With HISS, we obtain for interstitial H near the interface of amorphous Al2O3 on bixbyite In2O3(001) (0.9 Å into the bixbyite In2O3 from interface 1, bonded to 1 O at charge +1, bonded to 1 Al + 1 In at charge -1) (remark: one site in one model; shallow levels aren't counted; includes a wider rearrangement of the stack; its depth differs with its charge) a stable charge across the gap of bixbyite In2O3 of 1 e.